Computed values

Crystal	Symmetry	Case	observed	Functional	Remark	Static dielectric constant
Cu₂AlGaO₄	P2/c	2/2 superlattice	-	DFT-PBEsol	-	10.1
rock-salt KBr	Fm-3m	-	static permittivity 4.8 (298 K, at 2 MHz)	AM05	-	5.9
MgP₂	I4₁22	-	-	SG4	doubtful	13.0
K₂BrCl	P4/mmm	1/1 superlattice	-	DFT-r2SCAN	-	5.1
MgAsP	C222	2 + 2 superlattice	-	SG4	doubtful	15.0
Lu₂TaNbO₈	C2	1/1 superlattice	-	DFT-PBEsol	-	20.7
HfAuIn	F-43m	-	-	DFT-PBEsol	doubtful	24.6
CdHgC₂N₄	R-3m	1/1 superlattice	-	DFT-PBEsol	-	15.3